Computed values

orthorhombic Fe5Ga in Cmmm, #65
functional: r²SCAN
net moment: 2.18 μB per atom

LaCu2SnSb, (110) surface slab, ~9 Å thick ({100} of the parent tetragonal lattice), outermost Cu replaced by Au
functional: HSE
theoretical band gap: 0.00 eV